Calculated properties

β-Si3N4 (10-10) with surface densities of 4.5 nm⁻² for NH2 and 4.5 nm⁻² for NH, Cl atom (bonded to Zr; accepting an H bond from N; one of 2 alike) of intact adsorbed ZrCl4, adsorbed at a surface density of 0.76 × 10¹⁴ per cm² by r2SCAN+rVV10 => Cl–Zr bond length 2.46 angstrom, length of the hydrogen bond accepted from nitrogen, measured between H and the acceptor 2.39 angstrom, vertical distance above the highest heavy atom of the adsorbate-free surface 0.8 angstrom
bare Ge(100), with buckled dimers (p(2×2)), Cl atom (bonded to Zr; one of 3 alike) of intact adsorbed ZrCl4, coverage 0.78 per nm² by r2SCAN+rVV10 => Cl–Zr bond length 2.41 angstrom, vertical distance above the highest heavy atom of the adsorbate-free surface 1.0 angstrom